1. CaSnO3 (001) covered by Ni (111): r2SCAN+rVV10 (remark: this method failed a lab check: a work of adhesion's change between two substrates) W_sep 2.16 J/m^2, adhesion work (no more than twice the surface energy of the metal) 2.16 J/m^2, contact angle 97.3 °
2. trigonal La2O3 (01-11) with a RhTe (10-11) overlayer: r2SCAN+rVV10 (remark: this method failed a lab check: work of separation) W_sep 0.875 J/m^2